monoclinic intermetallic PtPd6Au2 (C2/m), neutral Au vacancy, supercell of 36 atoms
functional: HSE06 hybrid DFT
mean density of states in a window of roughly ±0.4 eV centred on EF: 1.030 states/eV per atom

monoclinic ordered TaTi3Si2.5Ge1.5 (Pm), substitutional Mo impurity at the Ta site (next to 3 Ge, 5 Si, 2 Ta and 2 Ti), 1 out of 4
functional: HSE06 hybrid DFT
mean density of states in a window of roughly ±0.4 eV centred on EF: 0.409 states/eV per atom

orthorhombic tantalum ruthenium arsenide Ta2Ru5As (Pbam)
functional: DFT (PBEsol)
mean density of states in a window of roughly ±0.4 eV centred on EF: 0.486 states/eV per atom
arithmetic mean of the Voigt and Reuss shear moduli: 134.5 GPa
Hill Young's modulus EH: 348.1 GPa
Voigt-Reuss-Hill Poisson ratio ν_VRH: 0.294
longitudinal sound speed in the polycrystalline material: 5.817 km/s
transverse elastic wave velocity in the polycrystal: 3.142 km/s

CaCoPdGe2 (I-4m2), neutral Pd vacancy, 25-atom cell
functional: HSE06 hybrid DFT
mean density of states in a window of roughly ±0.4 eV centred on EF: 0.339 states/eV per atom
spin polarization around the Fermi energy: 7.13 %
net μ_spin per cell: 7.944 μB
maximum atom-resolved spin moment: 1.870 μB